Calculated properties

non-SCC DFTB (tight binding) run on low quartz (silicon dioxide) finished: E − E(C2/c) = -3.39 meV/atom